Simulation summary

Calculations on AcVO4 [Cmce, No. 64] with HSE06 yield a calculated band gap of 4.79 eV. With HSE06, we obtain for CdAu2O4 [I41/a, No. 88] a calculated least direct gap of 2.97 eV. With r2SCAN, we obtain for Sc12Zr3N16 [Im-3m, No. 229] a density of 4.67 g/cm³ and a cohesive energy of 6.64 eV/atom. Calculations on the (10-10) Cd(OH)F surface [P63mc, No. 186] with band alignment in G0W0 (on r2SCAN's bands) (remark: a learned potential puts a cut that couldn't be used 0.06 J/m² lower; the crystal distorts in a learned potential) yield an ionisation energy by G0W0 of 8.51 eV and an electron affinity by G0W0 of 3.55 eV. With the study of doping limits (r2SCAN, against HSE06's band edges), we obtain for InGa3N4 [Pmn21, No. 31] a p-type doping limit above the valence-band top of 0.05 eV, a n-type doping limit below the conduction-band bottom of -1.38 eV and a higher doping limit of 0.05 eV. Calculations on Sc2O2Se [P-3m1, No. 164] with r2SCAN yield a formation energy of -3.22 eV/atom. Calculations on Cu at an interstitial site in Rb7LiHf22Te48 [P1, No. 1] with r2SCAN+rVV10 yield a volume that one added Cu atom takes up of -2.3 Å³ and a change of the cell's net moment with one Cu atom added of 0.00 μB. Calculations on the (10-18) Sc3Hf2B4N3 surface [P63/mmc, No. 194] with r2SCAN yield a work function of 3.74 eV. Calculations on Sc3Se4 [Cmmm] with r2SCAN yield a net magnetic moment of 0.00 μB/atom. Calculations on the (0001) surface of Cr3Pt2N2 [P-3m1] (no spin) with PBEsol yield a work function of 5.42 eV. With r2SCAN, we obtain for the (023) LaY2S4 surface [Cmcm, No. 63] a surface energy of 0.72 J/m2. With r2SCAN, we obtain for the (0001) La4IrCu2Si3HBr surface [R3m, No. 160] a surface energy of 0.27 J/m2. With r2SCAN, we obtain for ScNi4Ge [F-43m, No. 216] a bulk modulus of 161 GPa. Calculations on BaYScTe4 [Pnma, No. 62] with HSE06 yield a calculated band gap of 1.30 eV. Calculations on Zn6Sc5N9 [R-3m, No. 166] with LDA yield a bulk modulus of 198 GPa. With r2SCAN, we obtain for Bi2Sn2O7 [P212121, No. 19] a volume of 14.0 Å³/atom. Calculations on TlGaO2(OH)F·H2O [Cmc21] with HSE06+D3 yield a net magnetic moment of 0.00 μB/atom. Calculations on CaInN [P4/nmm, No. 129] with r2SCAN+rVV10 yield a net magnetic moment of 0.00 μB/atom. Calculations on LiRh3Ga2 [P-3m1, No. 164] with r2SCAN yield a formation energy of -0.69 eV/atom. With HSE06, we obtain for B2SO6 [P21/c, No. 14] a calculated band gap of 8.75 eV. Calculations on the (210) TaW3B4 surface [Pm, No. 6] with r2SCAN yield a surface energy of 2.48 J/m2. With r2SCAN, we obtain for RaBe13 [Fm-3c, No. 226] (face: (1 0 0)) a share of the equilibrium shape on {100} of 79 %. With r2SCAN, we obtain for Pt4CuBe2 [I4/mmm] a bulk modulus of 228 GPa. Calculations on the (010) MgSiAs2 surface [Pna21, No. 33] (slab: large) with the study of adsorption in HSE06+D4 (starting from r2SCAN's structures) yield an adsorption energy of H by HSE06+D4 of 0.34 eV. Calculations on Ba3AgCdS3F3 [C222, No. 21] with r2SCAN yield a shear modulus of 26 GPa and a Young's modulus of 67 GPa. Calculations on Ta2W9Sn [I4/mmm, No. 139] with r2SCAN yield a density of 17.39 g/cm³, an energy above competing phases of 47 meV/atom, a cohesive energy of 7.60 eV/atom and a states at Fermi level of 0.32 per eV per atom. Calculations on MoGa3Al12Sb15P [R3m, No. 160] with r2SCAN+rVV10 yield a formation energy of -0.16 eV/atom. With r2SCAN, we obtain for the (010) PdPtZnPb surface [Cmcm, No. 63] a surface energy of 0.52 J/m2. Calculations on Hf3N4 [C2/m] with PBEsol yield a net magnetic moment of 0.00 μB/atom. With DD-RSH-CAM, we obtain for Na2CS3 [C2/c, No. 15] a calculated band gap of 3.38 eV. Calculations on Cs2AgI3 [Pnma, No. 62] with r2SCAN+rVV10 yield a formation energy of -1.29 eV/atom. Calculations on Mg3V2O8 [Cmce, No. 64] with PBEsol yield a bulk modulus of 114 GPa.